DFT results

* NbTaAg₂O₆ (space group P2₁/c, No. 14): r2SCAN net magnetic moment μ 0.00 μB per atom
* ScGeH (space group Cmcm): linear response in r2SCAN r2SCAN electron-phonon coupling strength 0.40